compound  space group  theory  (ρλ)_max (worst transport axis) [×10⁻¹⁶ Ω m²]
Ir2ZrIn  Pmmm  DFT-r2SCAN  76.7
ZnAu5Ag  P4/mmm, #123  DFT-r2SCAN  12.3
MnMgGe  P4/nmm, #129  DFT-r2SCAN  43.0
Sn2AgPtBa  P4/nmm, #129  DFT-r2SCAN  25.0